lutetium hafnium zirconium nitride Lu4HfZrN6 [#12] by r²SCAN => ΔEf -2.06 eV/atom
AgIrS2 [R-3m] by DFT-LDA (remark: doubtful: it includes the strain energy of another functional's geometry) => ΔEf -0.36 eV/atom
tantalum aluminum gallium germanide Ta8AlGaGe2 [#89] by optB88-vdW (remark: doubtful: it includes the strain energy of another functional's geometry) => ΔEf -0.18 eV/atom
Sc2HfZn [P4/mmm] by HSE => ΔEf -0.18 eV/atom
HfTi2Al4 [I4/mmm] by GGA-PBEsol => ΔEf -0.40 eV/atom
MnO6SSr2 [#225] by HSE (remark: not the ground state) => ΔEf -2.01 eV/atom
Cd3HgS3Te [#160] by r²SCAN => ΔEf -0.59 eV/atom
HgAs2 [Fmmm] by GGA-PBEsol => ΔEf 0.27 eV/atom
niobium aluminum gallium germanide Nb8AlGaGe2 [#89] by r²SCAN => ΔEf -0.38 eV/atom
Fe-Pt-Pd compound Fe2PtPd [#123] by r²SCAN => ΔEf -0.24 eV/atom
CuGaHg2SSeTe2 [#1] by r2SCAN+SOC => ΔEf -0.34 eV/atom
YAgSn2S4 [P2/m] by r²SCAN => ΔEf -0.93 eV/atom
V3P [Pm-3n] by TM => ΔEf -0.72 eV/atom
CN4TaV4 [#156] by AM05 (remark: doubtful: it includes the strain energy of another functional's geometry) => ΔEf -1.04 eV/atom
AlAsIn2P3Sb [#6] by GGA-PBEsol => ΔEf -0.09 eV/atom
lithium lutetium bismuth telluride Li2LuBiTe4 [#10] by GGA-PBEsol => ΔEf -0.87 eV/atom
Cd2Mg2S3Se [Pmm2] by r2SCAN+SOC => ΔEf -1.21 eV/atom
V-Zn-Pt compound V2Zn5Pt [#21] by HSE => ΔEf -0.22 eV/atom
indium gallium thallium phosphide In3Ga2Tl2P7 [#160] by PET-OMat-S (machine-learned potential) => ΔEf -0.12 eV/atom
Hf-Ru-Cu compound Hf2RuCu [#123] by GGA-PBEsol => ΔEf -0.42 eV/atom
thallium gold iodide TlAuI2 [#12] by AM05 (remark: doubtful: it relaxed to a cell whose proportions differ from the given one's by over 8%) => ΔEf -0.36 eV/atom
Zr-Mo-Cu compound Zr3MoCu2 [#123] by mBEEF (remark: doubtful: it includes the strain energy of another functional's geometry) => ΔEf -0.13 eV/atom
C3NTi4 [#65] by GGA-PBEsol (remark: doubtful: two programs disagree under PBEsol) => ΔEf -1.21 eV/atom
Sc-Ti-Pt-Ga compound ScTiPtGa [#99] by r²SCAN => ΔEf -0.81 eV/atom